At the PBEsol on HSE06 geometries level, B_Si-O_i in 4H-silicon carbide (4H polytype, charge 0, spin 1/2, on the hexagonal site of Si, about C1 symmetry, nucleus: C with 3 Si at 1.82 to 1.86 Å, with the most spin) shows an isotropic ¹³C hyperfine coupling constant of 68.5 MHz, an anisotropic ¹³C HFC A_aniso (A∥ = A_iso + 2A_aniso) of 55.5 MHz and a N↑ − N↓ in the atom's Voronoi cell of 0.596 electrons.
According to PBEsol on HSE06 geometries, Cl_C in diamond (carbon) (charge +2, spin 1/2, about C3v symmetry, nucleus: C with 4 C at 1.48 to 1.55 Å, 1.48 Å from the atom with the most spin, mean of 3 alike) has an isotropic ¹³C hyperfine coupling constant of -13.3 MHz, an anisotropic ¹³C HFC A_aniso (A∥ = A_iso + 2A_aniso) of 1.10 MHz and a N↑ − N↓ in the atom's Voronoi cell of 0.002 electrons.